Simulation summary

| Formula | Space group | Case | Theory | Remark | Result |
|---|---|---|---|---|---|
| Pt2Si | I4/mmm | in tension along [001], other stresses relaxed | r2SCAN | past the first instability in r2SCAN | transverse strain (along [100], at 17.5% tensile strain) -4.0 %; transverse strain (along [100], at 20% tensile strain) -4.4 %; transverse strain (along [100], at 22.5% tensile strain) -4.8 %; transverse strain (along [100], at 25% tensile strain) -5.1 %; transverse strain (along [100], at 27.5% tensile strain) -5.4 %; transverse strain (along [100], at 30% tensile strain) -5.7 % |
| ReCl₄ + Cl channel of gas-phase ReCl₅ dissociation | - | - | CCSD(T)//ωB97X-D3(BJ) | not checked against measurements | bond dissociation energy at 0 K 2.62 eV |
| amorphous-phase In₂O₃ | - | O atom (bonded to 3 In; 2.84 Å from the defect) at an O vacancy holding two H (charge 0; as two H on metals; the missing O was bonded to 4 In; nearest metals In at 2.0 Å, In at 2.2 Å, In at 2.3 Å, In at 2.4 Å and In at 3.3 Å) | r2SCAN | not checked against measurements; a learned potential made the glass; with the core hole its sign may differ | initial-state O 1s binding-energy shift (relative to its element's mean in the defect-free film) -0.27 eV; initial-state O 1s binding-energy shift (relative to the same atom without the defect) 0.16 eV |
| monoclinic HfO₂ | P2₁/c | N_{O}–N_{O} center, 3-fold Hf-coordinated O site (mean distance 2.08 Å) and 3-fold Hf-coordinated O site (mean distance 2.08 Å), total magnetic moment 0 μB for q = 0 and 1 μB for q = -1, metastable configuration for q = -1 | r2SCAN | it has rearranged away from the named sites; one charge is never the lowest (negative U); such energies were too low in their lab check | vertical photoionization energy (electron release from charge -1) 1.64 eV |
| H-covered InN(0001) surface with (2×2) periodicity and N adatoms | - | reaction CH3(g) + H* → CH4(g) (abstraction by a radical) at a surface N adatom, periodic surface cell, 1.30 nm² | RPBE//r2SCAN+rVV10 | not checked against measurements; an electron probably moves on adsorption; the surface has already gained unpaired spins | adsorption energy before reaction (negative if bound) -0.47 eV |
| reactant complex of the gas-phase protolysis Co(Me-amd)2 + HCl → Co(Me-amd)Cl + HMe-amd | - | quartet; HMe-amd: N,N'-dimethylacetamidine, Me-amd: N,N'-dimethylacetamidinate | PW6B95-D3(BJ)//ωB97X-D3(BJ) | not checked against measurements | enthalpy at 298 K relative to the separated reactants -32.6 kJ/mol |
| a-InGaO (In:Ga = 1:2) | - | H atom (neighbours Ga at 1.58 Å (which has 4 O); nearest O at 2.54 and 2.54 Å) at an O vacancy holding two H (charge 0; as two H on metals; the missing O was bonded to 2 In and 1 Ga; nearest metals Ga at 1.9 Å, Ga at 2.7 Å, In at 2.9 Å, Ga at 3.2 Å and In at 3.3 Å) | r2SCAN | such values missed their lab check, which had only other elements; a learned potential made the glass | quadrupole coupling C_Q of ²H 0.079 MHz; field-gradient asymmetry η 0.02 |
| adsorbate-free MgO(100) | - | ligand transfer O* + SOBr2 → O-SOBr* + Br*, which hands Br to a top Mg atom (originally bonded to 5 O), 1.41 nm^2 surface supercell | ωB97M-V//r2SCAN+rVV10 | not checked against measurements; the ligand ends on another atom | activation barrier (from the adsorbed state) 0.42 eV; transition-state energy (relative to the separated reactants) -0.31 eV; reverse barrier (from the adsorbed state) 1.48 eV |